Q: What does HSE06 on r²SCAN geometries give for a Ga atom (bonded to 4 O; 3.47 Å from the defect) at an O vacancy (charge 0; the missing O was bonded to 3 In; nearest metals In at 1.8 Å, In at 2.0 Å, In at 2.5 Å, Zn at 3.4 Å and Ga at 3.5 Å) in amorphous InGaZnO_x (In/Ga/Zn molar ratio 2/3/1) (remark: such values missed their lab check; a learned potential made the glass; the sign means little, as η is near 1)?
A: The gallium-71 quadrupolar coupling C_Q is -19.1 MHz.

Task: estimate the LAK on r²SCAN geometries result for a Ga atom (bonded to 4 O; to 5 O without the defect; 2.33 Å from the defect) at an O vacancy (charge +2; the missing O was bonded to 3 Ga; nearest metals Ga at 2.2 Å, Ga at 2.3 Å, Ga at 2.4 Å, Ga at 2.9 Å and Ga at 3.3 Å) in amorphous Ga-Zn mixed oxide with a molar Ga-to-Zn ratio of 5:1 (remark: such values missed their lab check; a learned potential made the glass).
Answer: gallium-71 quadrupolar coupling C_Q 12.4 MHz